Ge₂Sb₂Te₅ in #8, (001) biaxial strain, ε = -3% | DFT-PBEsol | mean atomic volume: 29 Å³/atom
GeHfSiZr in #25 | DFT-PBEsol | density: 8.556 g/cc | mean nearest-neighbour distance: 2.718 Å | a-axis length: 3.902 Å | cell parameter along the b axis: 7.544 Å | c-axis lattice parameter: 4.884 Å | average distance from the Hf site to its 10 nearest neighbors: 2.920 Å
BGaNSb in #156 | PBE+D4 | calculated bandgap: 0.0 eV
TiMoN2 in P-6, +2% uniaxial strain along [11-20], other dimensions held | DFT-r2SCAN | mean nearest-neighbour distance: 2.019 Å | shortest Ti–X distance (X in the first shell): 1.961 Å | largest Ti–ligand distance in the first coordination shell: 2.150 Å